Simulation summary

According to ωB97M-V//ωB97X-D3(BJ), the gas-phase dissociation SnCl2(NHMe2)⁺ → SnCl2 + HNMe2⁺ (remark: not checked against measurements) has a dissociation energy at 0 K of 0.87 eV. According to ωB97M-V//ωB97X-D3(BJ), the gas-phase dissociation CHClBr2⁺ (rearranged) → CClBr2 + H⁺ (remark: not checked against measurements) has a dissociation energy at 0 K of 7.27 eV.